Computed values

Y3Ru2In in P4/mmm, No. 123 was studied in r2SCAN, where its bulk modulus equals 90 GPa.

Ga4B2P5Sb in P3m1, No. 156 was studied in r2SCAN, where its volume equals 18.5 Å³/atom.

NbMo in Imm2 was studied in PBEsol, where its volume equals 16.3 Å³/atom.

Within r2SCAN, ordered In0.5Al0.5As0.5Sb0.5 in Pmc21, No. 26 is found to have a density of 4.903 g/cm³, a mean distance to the nearest neighbour of 2.585 Å, a lattice constant a of 4.285 Å, a lattice constant b of 7.492 Å, a lattice constant c of 7.143 Å and a mean distance from the As site to its 4 nearest neighbours of 2.584 Å.

Within TPSS, B2 SrTe (under 3 GPa) is found to have a hole mass (harmonic mean over directions) of 0.252 m_e and a median energy of the optical transitions of 4.380 eV.

ordered Hg0.5Zn0.5S0.5Te0.5 in R3m, No. 160 was studied in B3PW91, where its volume equals 27.5 Å³/atom.

Ni4Au3 in I4/mmm, No. 139 (spin polarization neglected) was studied in r²SCAN+rVV10, where its density of states within about 0.4 eV of the Fermi level equals 1.334 states/eV per atom and its energy relative to the ferromagnetic start equals 78.41 meV per Ni atom.

Within HSE06, CsRbBi3 in Fmmm, No. 69 (remark: doubtful: it includes the strain energy of another functional's geometry) is found to have a formation energy of -0.33 eV/atom.

Within GFN1-xTB (tight binding), TaW3S8 in P-6m2 (remark: doubtful: it relaxed to a cell whose proportions differ from the given one's by over 8%) is found to have a lowest optical phonon at the zone centre (negative if imaginary) of 11.00 cm⁻¹.

Within rev-vdW-DF2, VSnPtS6 in P3m1, No. 156 is found to have a formation energy of -0.61 eV/atom.

Within optPBE-vdW, PtAu5 in C2/m, No. 12 is found to have a volume of 17.8 Å³/atom.

Within r2SCAN, MgHgTe2 in Pmn21 (-0.75% uniaxial strain along [010]) is found to have a hole mass (harmonic mean over directions) of 0.421 m_e, an energy relative to the unstrained cell of 0.238 meV/atom and a uniaxial stress, positive in tension of -0.291 GPa.

Mg4Ag2Au4InHg in P2/m, No. 10 was studied in r2SCAN, where its formation energy equals -0.38 eV/atom.

VCo7 in P-6m2 was studied in r2SCAN (remark: doubtful), where its formation energy equals 0.00 eV/atom.

Within PBEsol, La2Hf2O5Se2 in I4/mmm, No. 139 (biaxial ε_∥ = +0.75%, (001) plane) is found to have a calculated band gap of 1.78 eV.

Within PBEsol, InMgSb in R3m, No. 160 (biaxial ε_∥ = -2.4%, (0001) plane) is found to have a volume of 26.4 Å³/atom.

NaRuO3 in P21/m, No. 11 was studied in PBEsol, where its calculated band gap equals 0.00 eV.

MnFeGe in Pmmn, No. 59 (biaxial ε_∥ = +0.8%, (001) plane) was studied in LDA, where its magnetic moment equals 1.48 μB/atom.

NiFe8Pt3 in P2/m was studied in PBEsol, where its density of states within about 0.4 eV of the Fermi level equals 1.079 states/eV per atom, its spin polarisation near the Fermi level equals -23.34 %, its shear modulus (Hill average) equals 75.10 GPa, its Young's modulus (Hill average) equals 199.7 GPa, its largest spin moment on one atom equals 2.724 μB and its Poisson's ratio (Hill average) equals 0.329.

Within HSE06, GdSc2ZnN in P4/mmm (at 7.5 GPa) is found to have a density of states within about 0.2 eV of the Fermi level of 0.435 states/eV per atom, a spin polarisation near the Fermi level of -30.51 % and a largest spin moment on one atom of 7.023 μB.

Xe in Fm-3m, No. 225 (under 2 GPa) was studied in TASK, where its hole mass (harmonic mean over directions) equals 1.189 m_e.

C8H7BrO2 in P-1 (+2% biaxial strain in the (001) plane, other dimensions held) was studied in rVV10, where its calculated smallest direct gap equals 2.334 eV.

Ag2HgGeSOTe2 in P1, No. 1 ((001) in-plane biaxial strain of +1%, no out-of-plane cell relaxation) was studied in PBEsol, where its mean distance to the nearest neighbour equals 2.303 Å, its shortest distance from Ag to its first shell of neighbours equals 2.447 Å and its longest distance from Ag to its first shell of neighbours equals 2.992 Å.

Within PBEsol, Hg3S2Se in P63mc, No. 186 ((0001) in-plane biaxial strain of +3%, no out-of-plane cell relaxation) is found to have an energy relative to the unstrained cell of 17.46 meV/atom and a mean in-plane stress, positive in tension of 3.329 GPa.

Within PBEsol, NaFeF3 in Cmcm, No. 63 (under uniaxial strain of +2% in the [010] direction) is found to have a magnetic moment of 0.80 μB/atom.

Zr3TiN in Pm-3m, No. 221 was studied in MACE-MPA-0 (machine-learned potential), where its shear modulus (Hill average) equals 55.57 GPa, its Young's modulus (Hill average) equals 145.0 GPa, its elastic constant C11 equals 189.3 GPa, its elastic constant C12 equals 90.86 GPa, its elastic constant C44 equals 60.25 GPa and its Poisson's ratio (Hill average) equals 0.305.

Within HISS, Co2Pd3Ni3 in Pmmm (remark: doubtful: the cell isn't fully relaxed) is found to have a calculated band gap of 0.00 eV.

Bi2SbTe3 in P-3m1, No. 164 (under uniaxial strain of -1.5% in the [0001] direction) was studied in r²SCAN+D4, where its calculated band gap equals 0.00 eV.

Ca2HfO4 in I4/mmm, No. 139 was studied in RPA@r²SCAN, where its formation energy equals -3.38 eV/atom.

Ta2ZnC in R-3m, No. 166 was studied in PET-OMAD-S (machine-learned potential), where its volume equals 13.9 Å³/atom.

Cr3Mn4 in I4/mmm, No. 139 was studied in PET-OMat-S (machine-learned potential), where its volume equals 11.3 Å³/atom.

Within PET-OMat-S (machine-learned potential), Co5AlCu in I4mm is found to have an elastic constant C44 of 140.0 GPa, a Poisson's ratio (Hill average) of 0.331, a longitudinal speed of sound in a polycrystal of 5.647 km/s, a transverse speed of sound in a polycrystal of 2.841 km/s and an elastic Debye temperature of 422.7 K.